DFT results

1. Rb$_2$PdS$_6$ (No. 49): r2SCAN+rVV10 E$_f$ -0.59 eV atom⁻¹